D019 WCo$_3$, Ti on the W site (Ti$_{\mathrm{W}}$), 1 in 6
functional: DFT-r2SCAN
D(E) averaged from about 0.4 eV below to about 0.4 eV above E$_F$: 0.580 states/eV per atom
spin polarization around the Fermi energy: -10.25 %
total spin moment per cell: 8.167 μ_B
largest atomic spin magnetic moment: 0.698 μ_B